Computed values

formula & symmetry & theory & result \\
\hline
VRhPt2 & Amm2 & r2SCAN & magnetization 0.041 T; spin polarization at the Fermi level 48 % \\
orthorhombic Sc-Ga-Al compound Sc$_{8}$Ga$_{2}$Al & Immm, No. 71 & r2SCAN & per-atom electron population of the occupied Al(3p) states 2.9; centre of gravity of the occupied Al 3p states with respect to the Fermi energy -1.88 eV \\